the (100) BaZnTiSe4 surface in P4/nbm (4.1 Å thick film) was studied in r²SCAN, where its ionization energy equals 5.74 eV.

YZr2N3 in P-3m1 was studied in PBEsol, where its bulk modulus equals 235 GPa.

Within rVV10, a neutral H interstitial in MoSTe in P3m1 (36-atom cell) is found to have a net spin moment of the cell of 1 μB and a largest spin moment on one atom of 0.143 μB.

Within r²SCAN, SrScSb in I4/mmm is found to have a density of states within about 0.4 eV of the Fermi level of 1.014 states/eV per atom.

A Fe_Nb center in AlB2-type NbB2 (1/8 substitution) was studied in LDA (remark: doubtful: it includes the strain energy of another functional's geometry), where its substitution energy equals 2.57 eV.

Within PBEsol, an Al_Zn center (14-fold site) in PdNiZn5 in P4/mmm (1/20 substitution) is found to have a density of states within about 0.4 eV of the Fermi level of 0.366 states/eV per atom.

Within PBEsol, Sc2Pd2Pb in P4/mbm is found to have a density of states within about 0.4 eV of the Fermi level of 0.511 states/eV per atom, a shear modulus (Hill average) of 37.82 GPa, a Young's modulus (Hill average) of 101.4 GPa, an elastic constant C11 of 162.1 GPa, an elastic constant C12 of 85.80 GPa and an elastic constant C13 of 79.14 GPa.

Within SG4, a neutral La_i center in Sr2LaRh in Cm (pure-element reservoirs, 36-atom supercell) (remark: doubtful: it includes the strain energy of another functional's geometry) is found to have a defect formation energy of 0.83 eV.

Within r²SCAN, Ag2GeSbS4 in Pmn21 is found to have an energy of formation of -0.20 eV/atom.

Co3GaAl3 in R-3m was studied in PBEsol+DMFT, where its largest lasting moment of a d shell in the paramagnet equals 0.230 μB, its largest instantaneous moment of a d shell equals 1.325 μB and its mass enhancement of the quasiparticles equals 1.506.

Within MS-PBEl, NiPtLi12 in P2/m is found to have a density of states within about 0.4 eV of the Fermi level of 0.398 states/eV per atom.

MoW3Cr2Pd2N2 in Fmmm was studied in PBEsol+DMFT, where its largest lasting moment of a d shell in the paramagnet equals 0.803 μB, its largest instantaneous moment of a d shell equals 2.174 μB and its mass enhancement of the quasiparticles equals 1.424.

the (100) Y4Ga2O surface in I4/mmm (4.5 Å thick film) was studied in r²SCAN, where its mean distance to the nearest neighbour equals 2.616 Å and its shortest distance between two atoms equals 2.272 Å.

Within HSE06, HfTaPd6 in P6_3/mmc is found to have a density of states within about 0.4 eV of the Fermi level of 0.225 states/eV per atom.

Within rVV10, the (110) Mg2Rh surface in I4/mmm (8.9 Å thick film) is found to have a work function of 4.18 eV.

TiMo4 in R-3m was studied in PET-OMAD-S (machine-learned potential), where its energy of formation equals -0.14 eV/atom.